With r2SCAN shifted to the HSE06 gap, we obtain for NaCu2AmF8 (#97) an energy at which direct absorption first reaches 1 per micrometre of 3.27 eV, a computed energy difference ΔE (absorption onset minus band gap) of 0.02 eV, an energy at which direct absorption first reaches 10 per micrometre of 3.29 eV, an α at 589 nm (direct transitions only) of 0.00 per μm and a maximum theoretical PV efficiency for a 0.5-micrometer-thick absorber (direct absorption only) of 2.4 %. Calculations on alpha-V2O5 (Pmmn) with r2SCAN+rVV10 shifted to the HSE06 gap yield a refractive index for 589 nm light polarised parallel to the a-axis of 2.32, a refractive index n_b at 589 nm of 2.42 and a refractive index n_c at 589 nm of 2.38. When it is measured, the refractive index is 2.42.